| Formula | Case | Functional | Remark | Result |
|---|---|---|---|---|
| interstitial H in amorphous In-Ga-Zn oxide (In:Ga:Zn = 10:1:1) | 177-atom sample no. 4 | HSE06 (relaxed in HSE06) | a learned potential made the glass; not checked against measurements; the RPA puts such levels lower in energy | E_CBM − ε(+1/-1) for the lowest-energy site at each q (hydride only at q = -1) -1.11 eV; trap depth below EC of the (+1/-1) level, with the energetically preferred site taken for each charge -0.89 eV |
| free-standing hexagonal BN monolayer with one B atom replaced by N | - | r²SCAN+rVV10 | the conduction band edge is a weakly bound state; such values missed their lab check | (1+/0) defect level below the bottom of the conduction band 4.43 eV; (0/1−) defect level below the bottom of the conduction band 0.20 eV |
| substitutional nitrogen impurity (N_O) in an amorphous oxide of In and Zn in the atomic ratio 1:2 | O site coordinated by two Zn (2.00, 2.09 Å) and two In (2.08, 2.09 Å) in the pristine host | DD-PBE0 | a learned potential made the glass; not checked against measurements, and a related check on crystals missed; a single hole may be bound too weakly; one site in one model; may include the glass's own relaxation; includes a lasting rearrangement of the glass | (1+/0) defect level below the bottom of the conduction band 0.37 eV; (0/1−) defect level below the bottom of the conduction band 0.91 eV; (1+/0) defect level above the top of the valence band 2.41 eV; (0/1−) defect level above the top of the valence band 1.87 eV |
| a-In-Ga-Zn-O (In:Ga:Zn = 1:1:4) containing an O_i defect | avg. over sites | DD-PBE0 | a learned potential made the glass; not checked against measurements, and a related check on crystals missed | (0/2−) defect level below the bottom of the conduction band 1.42 eV; (0/2−) defect level above the top of the valence band 1.86 eV |
| low-density amorphous InGaZnO₄ (5.24 g/cm³) with one O atom replaced by N | on O site, pre-defect bond distances to Ga/Zn/In = 1.82/1.90/2.11 Å | HSE06 (relaxed in HSE06) | a learned potential made the glass; not checked against measurements, and a related check on crystals missed; the RPA puts such levels lower in energy; one site in one model; includes a lasting rearrangement of the glass | (1+/1−) defect level below the bottom of the conduction band 1.25 eV |
| self-trapped holes (a peroxide at charge +2) in amorphous In-Ga oxide (In:Ga = 2:1) | on atoms within a few Å of an O site at the top of the valence band, originally bonded to Ga at 1.94 Å, In at 2.14 Å, In at 2.14 Å | HISS | a learned potential made the glass; not checked against measurements, and a related check on crystals missed; a single hole may be bound too weakly; one site in one model | (2+/1+) defect level below the bottom of the conduction band 1.22 eV; (1+/0) defect level below the bottom of the conduction band 2.15 eV; (2+/1+) defect level above the top of the valence band 2.18 eV; (1+/0) defect level above the top of the valence band 1.24 eV |
| amorphous In₂O₃ with one O atom replaced by F | O site originally coordinated by three In atoms at 2.04, 2.05 and 2.10 Å | DD-PBE0 | a learned potential made the glass; not checked against measurements; one site in one model; may include the glass's own relaxation; the ion has left its site, so it's more like an interstitial near a neutral vacancy | (1+/1−) defect level below the bottom of the conduction band -0.31 eV |
| oxygen interstitial in a-Ga₂O₃ | at a site where it rests at charge 0 as a peroxide ion, with O bonded to Ga at 2.14 Å, Ga at 2.16 Å, and O bonded to Ga at 1.84 Å | HISS | a learned potential made the glass; not checked against measurements, and a related check on crystals missed; a single hole may be bound too weakly; one site in one model | (0/1−) defect level below the bottom of the conduction band 1.64 eV; (1−/2−) defect level below the bottom of the conduction band 2.75 eV; (0/1−) defect level above the top of the valence band 3.05 eV; (1−/2−) defect level above the top of the valence band 1.93 eV |
| interstitial oxygen in amorphous indium gallium oxide (In:Ga = 1:5) | site optimized at q = 0 to a peroxide unit, with Ga neighbors 1.91 and 2.07 Å from one O and 1.98 and 2.29 Å from the other | HSE06 (relaxed in HSE06) | a learned potential made the glass; not checked against measurements, and a related check on crystals missed; the RPA puts such levels lower in energy; one site in one model | (0/2−) defect level below the bottom of the conduction band 1.15 eV |
| interstitial O₂ molecule in amorphous In-Ga-Zn oxide (In:Ga:Zn = 1:3:2) | void-adjacent site average | DD-PBE0 | a learned potential made the glass; not checked against measurements, and a related check on crystals missed | (0/2−) defect level below the bottom of the conduction band 1.20 eV; (0/1−) defect level below the bottom of the conduction band 1.27 eV; (1−/2−) defect level below the bottom of the conduction band 1.13 eV |
| interstitially incorporated O₂ molecule in amorphous indium-zinc oxide (In:Zn molar ratio of 1:5) | site: beside a void, form at q = 0: triplet O₂, metal bonds: none on the first O, Zn at 2.27 Å on the second O | r²SCAN | a learned potential made the glass; not checked against measurements, and a related check on crystals missed; one site in one model | (0/2−) defect level below the bottom of the conduction band 0.62 eV; (0/1−) defect level below the bottom of the conduction band 0.59 eV; (1−/2−) defect level below the bottom of the conduction band 0.65 eV |
| V_O in amorphous Ga-Zn-O (Ga:Zn = 1:1 at. ratio) | model 4 (162 atoms/cell) | r²SCAN | a learned potential made the glass; not checked against measurements; the RPA puts such levels lower in energy; corrected for the glass's own relaxation | trap depth below EC of the (+2/0) level, with the energetically preferred site taken for each charge -0.11 eV |
| nitrogen-on-oxygen substitutional defect in amorphous indium-gallium-zinc oxide (In:Ga:Zn molar ratio of 3:2:1) | O site originally coordinated by Ga (2.00 Å) and three In (2.15, 2.17 and 2.23 Å) | r²SCAN | a learned potential made the glass; not checked against measurements, and a related check on crystals missed; the RPA puts such levels lower in energy; one site in one model | (1+/1−) defect level below the bottom of the conduction band 0.65 eV |
| interstitial H in amorphous In-Ga-Zn oxide (In:Ga:Zn = 2:2:1) | mean over sites | r²SCAN | a learned potential made the glass; not checked against measurements; the RPA puts such levels lower in energy | charge transition level ε(+1/-1) below the CBM with the -1 state restricted to the hydride -1.10 eV |
| substitutional nitrogen impurity (N_O) in an amorphous oxide of Ga and Zn in the atomic ratio 1:5 | where the host O had one 1.81 Å bond to Ga and two bonds to Zn of 1.86 and 1.92 Å | DD-PBE0 | a learned potential made the glass; not checked against measurements, and a related check on crystals missed; a single hole may be bound too weakly; one site in one model | (0/1−) defect level below the bottom of the conduction band 0.97 eV; (0/1−) defect level above the top of the valence band 2.63 eV |
| nitrogen-on-oxygen substitutional defect in amorphous indium-gallium-zinc oxide (In:Ga:Zn molar ratio of 2:3:1) | O site, d(Ga–O) = 1.85, 2.02 Å and d(In–O) = 2.09 Å in the defect-free cell | HISS | a learned potential made the glass; not checked against measurements, and a related check on crystals missed; a single hole may be bound too weakly; one site in one model | (1+/0) defect level below the bottom of the conduction band 0.76 eV; (1+/0) defect level above the top of the valence band 2.88 eV |
| a-In-Ga-Zn-O (In:Ga:Zn = 1:1:2) containing an H_i defect | avg. over sites | HSE06 (relaxed in HSE06) | a learned potential made the glass; not checked against measurements; the RPA puts such levels lower in energy | charge transition level ε(+1/-1) below the CBM with the -1 state restricted to the hydride -0.82 eV |
| interstitial O in amorphous In-Ga-Zn oxide (In:Ga:Zn = 5:1:6) | at a site where it rests at charge 0 as a peroxide ion, with O bonded to Zn at 2.15 Å, In at 2.26 Å, Zn at 2.45 Å, and O bonded to Zn at 2.01 Å, In at 2.23 Å, Ga at 2.32 Å | DD-PBE0 | a learned potential made the glass; not checked against measurements, and a related check on crystals missed; one site in one model | (0/2−) defect level below the bottom of the conduction band 0.74 eV; (0/2−) defect level above the top of the valence band 2.11 eV |
| interstitial O in amorphous In-Ga-Zn oxide (In:Ga:Zn = 5:1:3) | at a site where it rests at charge 0 as a peroxide ion, with O bonded to Zn at 2.02 Å, Zn at 2.10 Å, In at 2.23 Å, and O bonded to Zn at 2.00 Å, In at 2.31 Å | HISS | a learned potential made the glass; not checked against measurements, and a related check on crystals missed; a single hole may be bound too weakly; one site in one model | (0/1−) defect level below the bottom of the conduction band 1.04 eV; (1−/2−) defect level below the bottom of the conduction band 1.48 eV; (0/1−) defect level above the top of the valence band 2.01 eV; (1−/2−) defect level above the top of the valence band 1.56 eV |
| F on O's site in amorphous In-Ga-Zn oxide (In:Ga:Zn = 2:1:1) | at an O site originally bonded to Ga at 1.86 Å, Ga at 1.88 Å, Zn at 2.10 Å, In at 2.14 Å | DD-PBE0 | a learned potential made the glass; not checked against measurements; one site in one model; includes a lasting rearrangement of the glass | (1+/1−) defect level below the bottom of the conduction band -1.16 eV |
| a-In-Ga-Zn-O (In:Ga:Zn = 3:1:2) containing an H_i defect | sample-averaged | HSE06 (relaxed in HSE06) | a learned potential made the glass; not checked against measurements; the RPA puts such levels lower in energy | E_CBM − ε(+1/-1) for the lowest-energy site at each q (hydride only at q = -1) -1.01 eV |
| F on O's site in amorphous Ga-Zn oxide (Ga:Zn = 5:1) | at an O site originally bonded to Ga at 1.83 Å, Ga at 1.84 Å, Ga at 1.92 Å | r²SCAN | a learned potential made the glass; not checked against measurements; one site in one model; the ion has left its site, so it's more like an interstitial near a neutral vacancy | (1+/1−) defect level below the bottom of the conduction band -0.03 eV |
| interstitial O in amorphous In-Ga-Zn oxide (In:Ga:Zn = 3:1:1) | at a site where it rests at charge 0 as a peroxide ion, with O bonded to In at 2.19 Å, In at 2.25 Å, and O bonded to Zn at 2.05 Å, In at 2.23 Å | HSE06 | a learned potential made the glass; not checked against measurements, and a related check on crystals missed; the RPA puts such levels lower in energy; one site in one model; includes a lasting rearrangement of the glass | (0/2−) defect level below the bottom of the conduction band 0.61 eV |
| oxygen vacancy in amorphous In–Ga–Zn–O (In:Ga:Zn = 1:4:1) | model 2 (174 atoms/cell) | HSE06 (relaxed in HSE06) | a learned potential made the glass; not checked against measurements; the RPA puts such levels lower in energy | trap depth below EC of the (+2/0) level, with the energetically preferred site taken for each charge 0.14 eV |
| substitutional nitrogen impurity (N_O) in an amorphous oxide of In and Ga in the atomic ratio 1:2 | O site, d(Ga–O) = 1.84, 1.88 Å and d(In–O) = 2.17 Å in the defect-free cell | DD-PBE0 | a learned potential made the glass; not checked against measurements, and a related check on crystals missed; a single hole may be bound too weakly; one site in one model | (0/1−) defect level below the bottom of the conduction band 1.31 eV; (0/1−) defect level above the top of the valence band 2.48 eV |
| interstitial O₂ molecule in amorphous In-Ga-Zn oxide (In:Ga:Zn = 2:1:2) | next to a cavity, relaxed structure at charge 0: triplet O₂ bound to Zn through one O at 2.45 Å, second O not metal-bound | HISS | a learned potential made the glass; not checked against measurements, and a related check on crystals missed; one site in one model; includes a lasting rearrangement of the glass | (0/2−) defect level below the bottom of the conduction band 0.90 eV; (0/1−) defect level below the bottom of the conduction band 1.16 eV |